Calculated properties

PBEsol run on ZrCrCN (space group P4/mmm) finished: lowest optical phonon at the zone centre (negative if imaginary) = 115.5 cm⁻¹
LDA run on Cs₂FCl (space group P4/mbm) finished: volume = 28 Å³/atom